| Formula | Space group | Functional | Remark | E_form [eV atom⁻¹] |
|---|---|---|---|---|
| V₂MnIr₂Ru | I4mm | vdW-DF | doubtful: it includes the strain energy of another functional's geometry | -0.26 |